- C₆H₁₀Cu₄I₄N₈S₂ in P1̄, No. 2: DFT-HSE06 calculated band gap 3.1 eV